A Si dangling bond (backed by two Si and one Ge, a model of the Pb1 centre) near the interface of SiO₂ on fully strained Si₀.₅Ge₀.₅(001) (a∥ = a_Si) (1.0 Å into the Si0.5Ge0.5 from interface 1, total charge +1, reaction: Si-H → bare Si + H in a nearby bond) was studied in HISS (remark: one path at one site in one model; the same calculation in HSE06 missed its lab check), where its energy of the transition state relative to the neutral passivated site alone and a hole at the valence edge of Si0.5Ge0.5 equals 2.79 eV and its energy of the final state relative to the neutral passivated site alone and a hole at the valence edge of Si0.5Ge0.5 equals 2.05 eV.